First-principles data

Compound & Space group & Case & Method & Remark & Result \\
\hline
cobalt digermanide & C2/m & - & DFT (r2SCAN) & - & electronic density of states near the Fermi level (within about 0.2 eV) 0.459 states/eV per atom \\
NaZrS2 & R-3m & (11-20) surface, 7.2 Å film & DFT (PBEsol) & - & electronic density of states near the Fermi level (within about 0.2 eV) 0.363 states/eV per atom \\
Ir2RhAl8 & Immm & (001) surface, 5.7 Å film & r2SCAN+SOC & - & electronic density of states near the Fermi level (within about 0.2 eV) 0.332 states/eV per atom \\
Bi$_3$Sn$_2$Au$_4$(110) surface & C2/m & 7.9-Å-thick slab & hybrid DFT (HSE06) & - & electronic density of states near the Fermi level (within about 0.2 eV) 0.277 states/eV per atom \\
ZnIr$_5$Ta$_4$(101) surface & P4/mmm & 11.4-Å-thick slab & DFT (PBEsol) & - & electronic density of states near the Fermi level (within about 0.2 eV) 0.776 states/eV per atom \\
dinickel silicide(111) surface & Fm$\bar{3}$m & 15.2-Å-thick slab & DFT-LDA & - & electronic density of states near the Fermi level (within about 0.2 eV) 0.609 states/eV per atom \\
La2InGe & Amm2 & - & hybrid DFT (HSE06) & - & electronic density of states near the Fermi level (within about 0.2 eV) 0.793 states/eV per atom; average Fermi velocity 2.846 10⁵ m/s \\
RhRuBaP$_2$(100) surface & I$\bar{4}$m2 & 5.9-Å-thick slab & DFT (r2SCAN) & - & electronic density of states near the Fermi level (within about 0.2 eV) 0.679 states/eV per atom \\
Zn$_3$Au$_4$Ni(110) surface & P4/mmm & 6.6-Å-thick slab & AM05 & doubtful & electronic density of states near the Fermi level (within about 0.2 eV) 0.502 states/eV per atom \\
CuAuZr(11$\bar{2}$0) surface & P$\bar{6}$m2 & 13.4-Å-thick slab & HISS & - & electronic density of states near the Fermi level (within about 0.2 eV) 0.587 states/eV per atom \\
AlNiCa(010) surface & Pbcm & 7.5-Å-thick slab & DFT-LDA & - & electronic density of states near the Fermi level (within about 0.2 eV) 0.446 states/eV per atom \\
Pd6Au5In & Immm & (001) surface, 18.7 Å film & DFT (PBEsol) & doubtful & electronic density of states near the Fermi level (within about 0.2 eV) 0.536 states/eV per atom \\
Ta2Si & I4/mcm & (100) surface, 9.2 Å film & hybrid DFT (HSE06) & - & electronic density of states near the Fermi level (within about 0.2 eV) 0.592 states/eV per atom \\
Ga$_5$Ti$_2$(100) surface & P4/mbm & 9.0-Å-thick slab & PBEsol+D3(BJ)+SOC & - & electronic density of states near the Fermi level (within about 0.2 eV) 0.846 states/eV per atom \\
NiMnGe(001) surface & Pnma & 3.5-Å-thick slab & DFT (PBEsol) & - & electronic density of states near the Fermi level (within about 0.2 eV) 0.646 states/eV per atom; spin polarization near the Fermi level -16.77 %; max. atomic spin moment m$_s$ 3.745 μ_B \\
Mg3Sc4Cu & P4/mmm & - & hybrid DFT (HSE06) & - & electronic density of states near the Fermi level (within about 0.2 eV) 0.604 states/eV per atom \\
Mo$_3$TaTi$_2$(11$\bar{2}$0) surface & P3m1 & 9.1-Å-thick slab & r2SCAN+SOC & - & electronic density of states near the Fermi level (within about 0.2 eV) 1.056 states/eV per atom \\
La6GaSn2 & - & (10-10) film, about 7 Å thick (on the ordered crystal's own axes), with Sc for the outermost La & hybrid DFT (HSE06) & - & electronic density of states near the Fermi level (within about 0.2 eV) 0.738 states/eV per atom \\
TiVLiSe$_4$(010) surface & Cm & 5.2-Å-thick slab & DFT-LDA & - & electronic density of states near the Fermi level (within about 0.2 eV) 0.378 states/eV per atom; spin polarization near the Fermi level 30.74 %; max. atomic spin moment m$_s$ 1.244 μ_B \\
Pt$_3$Rh(110) surface & P4/mmm & 3.9-Å-thick slab & DFT (r2SCAN) & - & electronic density of states near the Fermi level (within about 0.2 eV) 1.433 states/eV per atom \\
Zr$_2$HfC$_3$(10$\bar{1}$0) surface & P$\bar{3}$m1 & 5.7-Å-thick slab & DFT (PBEsol) & - & electronic density of states near the Fermi level (within about 0.2 eV) 0.640 states/eV per atom \\
IrTa(100) surface & Pmma & 20.6-Å-thick slab & mBEEF & - & electronic density of states near the Fermi level (within about 0.2 eV) 0.672 states/eV per atom \\
barium palladium aluminum silicide (BaPdAlSi₂) & I4̄m2 & - & PBEsol+SOC & - & electronic density of states near the Fermi level (within about 0.2 eV) 0.276 states/eV per atom \\
PtYP(11$\bar{2}$0) surface & P$\bar{6}$m2 & 12.2-Å-thick slab & v2-sregTM & - & electronic density of states near the Fermi level (within about 0.2 eV) 0.361 states/eV per atom \\
tungsten vanadium sulfide (WVS₄) & No. 8 & atomically thin sheet, 2-layer & mBEEF & - & electronic density of states near the Fermi level (within about 0.2 eV) 0.440 states/eV per atom \\
Ir$_5$Mo(010) surface & C2/m & 7.7-Å-thick slab & DFT (PBEsol) & - & electronic density of states near the Fermi level (within about 0.2 eV) 1.092 states/eV per atom \\
InZnY$_2$(110) surface & Fm$\bar{3}$m & 7.7-Å-thick slab & DFT (r2SCAN) & doubtful & electronic density of states near the Fermi level (within about 0.2 eV) 0.773 states/eV per atom \\
FeHfScMg(110) surface & P4mm & 10.8-Å-thick slab & WC & - & electronic density of states near the Fermi level (within about 0.2 eV) 0.744 states/eV per atom \\
PdRhAs & P$\bar{6}$2m & - & DFT (r2SCAN) & - & electronic density of states near the Fermi level (within about 0.2 eV) 0.264 states/eV per atom \\
SnSc$_3$O(100) surface & P4/mbm & 12.3-Å-thick slab & hybrid DFT (HSE06) & - & electronic density of states near the Fermi level (within about 0.2 eV) 0.547 states/eV per atom \\
ZrLiSe$_2$ & - & (11$\bar{2}$0)-oriented film, around 11 angstroms thick, outermost selenium swapped out for tellurium & DFT (r2SCAN) & - & electronic density of states near the Fermi level (within about 0.2 eV) 0.307 states/eV per atom \\
In$_2$CuAg$_2$Au$_3$ & Cm & - & hybrid DFT (HSE06) & - & electronic density of states near the Fermi level (within about 0.2 eV) 0.236 states/eV per atom \\